PBE gives Al4N3P in #6 (+0.5% biaxial strain in the (001) plane) a calculated band gap of 0.54 eV.